First-principles data

Task: estimate the r2SCAN+rVV10 result for a surface Si atom (bonded to 3 N, and to N of the adsorbate; 0.3 Å below the adsorbate-free surface's top heavy atom) beside intact adsorbed pyridine on bare β-Si3N4(0001) (coverage 0.67 per nm²) (remark: the surface is metastable, as it has a lower form).
Answer: minimum bond distance r_min(Si–N) 1.73 Å, distance from Si to its farthest bonded N neighbor 1.76 Å and distance from surface Si to the bonded N atom of the adsorbate 1.75 Å